Q: What does LAK + Landauer transport give for the Σ53 (6-41)[11-2] symmetric tilt grain boundary in bcc Ta (remark: the same calculation in r2SCAN missed its lab check; may depend on the cell's size)?
A: The specific resistance is 1.21 fΩ m², the electron reflection coefficient R (mean) is 66.6 % and the G/A (Landauer) is 0.5488 ×10¹⁵ S/m².

Q: What does PBEsol + Landauer transport give for a melt-quenched Ti3SiN4 interlayer about 10 Å thick between bcc W(110) electrodes (lowest-energy of 3 small samples, layers listed bottom to top, close-packed rows parallel) (remark: the same calculation in r2SCAN missed its lab check on sharp joins of pure metals; a learned potential made the glass)?
A: The specific resistance is 6.85 fΩ m², the electron reflection coefficient R (mean) is 85.9 % and the G/A (Landauer) is 0.1254 ×10¹⁵ S/m².